Computed values

1. monoclinic Bi2MgMn4Pd8Zn (C2/m, monoclinic): HISS density of states within about 0.4 eV of the Fermi level 0.245 states/eV per atom, spin polarisation near the Fermi level -4.76 %, largest spin moment on one atom 4.584 μB
2. UWB4 (Cmmm), +2% biaxial strain in the (001) plane: AM05+SOC density of states within about 0.4 eV of the Fermi level 0.829 states/eV per atom, largest orbital moment on one atom, in size 0.429 μB
3. rhombohedral Bi3FeMnO14Sb3 (R-3m, rhombohedral): r2SCAN (remark: not the ground state) density of states within about 0.4 eV of the Fermi level 0.130 states/eV per atom, spin polarisation near the Fermi level -98.33 %, largest spin moment on one atom 4.493 μB
4. monoclinic Cu2GeS3 (copper germanium sulfide) (Cm, monoclinic), ordered variant in Cm: r2SCAN density of states within about 0.4 eV of the Fermi level 0.334 states/eV per atom, energy relative to the Cc order 91.23 meV/atom
5. rhombohedral Bi3In3SSe7 (R3m, rhombohedral), (11-20)-plane biaxial strain: +2.25%: HSE06 density of states within about 0.4 eV of the Fermi level 0.212 states/eV per atom
6. monoclinic GaMg2SiSr2 (P2_1/m, monoclinic): OFR2 density of states within about 0.4 eV of the Fermi level 0.409 states/eV per atom
7. hexagonal BiP2Sc3 (P6_3/mmc, hexagonal), [0001] axis strained uniaxially by -3%: r2SCAN (remark: doubtful: the average over energy may be far from the value at the Fermi level itself, and can even change the other way) density of states within about 0.4 eV of the Fermi level 0.340 states/eV per atom
8. monoclinic Cu6Sn5 (C2/c, monoclinic): r2SCAN density of states within about 0.4 eV of the Fermi level 0.314 states/eV per atom
9. Ba3Sr3Ir3Al2Ga (Cm), +0.8% uniaxial strain along [010]: LDA density of states within about 0.4 eV of the Fermi level 0.833 states/eV per atom
10. tetragonal Al2GePt2Ta (I4/mmm, tetragonal): HSE06 density of states within about 0.4 eV of the Fermi level 0.310 states/eV per atom
11. cubic In12Mn (Im-3, cubic): LDA (VWN) density of states within about 0.4 eV of the Fermi level 0.535 states/eV per atom, spin polarisation near the Fermi level -19.81 %, largest spin moment on one atom 3.685 μB
12. monoclinic MnO8Ta3 (Cm, monoclinic): HSE06 (remark: not the ground state) density of states within about 0.4 eV of the Fermi level 0.129 states/eV per atom, spin polarisation near the Fermi level -0.48 %, largest spin moment on one atom 4.230 μB
13. monoclinic AlGa5N3Sb3 (Cm, monoclinic): optPBE-vdW density of states within about 0.4 eV of the Fermi level 0.216 states/eV per atom
14. monoclinic Co2MoNi7W2 (C2/m, monoclinic), (010)-plane biaxial strain: -4.5%: PBEsol density of states within about 0.4 eV of the Fermi level 1.001 states/eV per atom, energy relative to the unstrained cell 52.66 meV/atom, mean in-plane stress, positive in tension -10.55 GPa
15. orthorhombic GaHgVZn (Pmma, orthorhombic): r2SCAN+rVV10 density of states within about 0.4 eV of the Fermi level 0.427 states/eV per atom
16. Zn5Ir6Al (Immm), +2% uniaxial strain along [100]: vdW-DF-cx density of states within about 0.4 eV of the Fermi level 0.733 states/eV per atom
17. monoclinic Nb10V (C2/m, monoclinic): PBEsol density of states within about 0.4 eV of the Fermi level 1.418 states/eV per atom
18. monoclinic Pt3Se8Ta (C2/m, monoclinic), [001] axis strained uniaxially by -1.6%: r2SCAN density of states within about 0.4 eV of the Fermi level 0.255 states/eV per atom
19. monoclinic Ag2AsMn2S6 (C2/m, monoclinic), C2/m site ordering, fraction of unlike pairs = 67%: HSE06 (remark: not the ground state) density of states within about 0.4 eV of the Fermi level 0.200 states/eV per atom, spin polarisation near the Fermi level 98.44 %, largest spin moment on one atom 3.538 μB
20. tetragonal NaOS2V2 (P4/mmm, tetragonal): r2SCAN+D3(BJ)-ATM density of states within about 0.4 eV of the Fermi level 0.275 states/eV per atom, largest spin moment on one atom 1.667 μB
21. rhombohedral CaGa8Y3 (R3m, rhombohedral): PBEsol density of states within about 0.4 eV of the Fermi level 0.473 states/eV per atom
22. HfTiPd2Ni2Al2 (Pmn21): AM05 density of states within about 0.4 eV of the Fermi level 0.676 states/eV per atom
23. ScAuAl (P-62c), -0.8% biaxial strain in the (10-10) plane: AM05 density of states within about 0.4 eV of the Fermi level 0.444 states/eV per atom
24. triclinic Cu8PbPt6Sn (P-1, triclinic): PBEsol density of states within about 0.4 eV of the Fermi level 0.354 states/eV per atom
25. trigonal C2F6Mn6Si (P-31m, trigonal): r2SCAN+rVV10 density of states within about 0.4 eV of the Fermi level 0.170 states/eV per atom, spin polarisation near the Fermi level 69.74 %, largest spin moment on one atom 4.027 μB
26. GeZr6C6Sn (R3m): PBEsol density of states within about 0.4 eV of the Fermi level 0.267 states/eV per atom
27. trigonal Mo3Se2SnTe6 (P3m1, trigonal): rev-vdW-DF2 density of states within about 0.4 eV of the Fermi level 0.260 states/eV per atom
28. Mn3P (I-4), +1.6% uniaxial strain along [001], other dimensions held: r2SCAN density of states within about 0.4 eV of the Fermi level 0.594 states/eV per atom, spin polarisation near the Fermi level -22.82 %, largest spin moment on one atom 3.463 μB
29. hexagonal AuMn3Ta2 (P6_3/mmc, hexagonal): HSE06 density of states within about 0.4 eV of the Fermi level 0.538 states/eV per atom
30. tetragonal Fe2GeSbZr2 (I-42d, tetragonal), treated as non-magnetic: LDA density of states within about 0.4 eV of the Fermi level 1.574 states/eV per atom
31. monoclinic CrTe2 (chromium ditelluride) (C2/m, monoclinic), magnetic ordering: UUD: mBEEF density of states within about 0.4 eV of the Fermi level 0.519 states/eV per atom, spin polarisation near the Fermi level 9.10 %, largest spin moment on one atom 3.103 μB
32. NiBiO4 (I41md): PBEsol density of states within about 0.4 eV of the Fermi level 0.384 states/eV per atom, spin polarisation near the Fermi level -30.32 %, largest spin moment on one atom 0.623 μB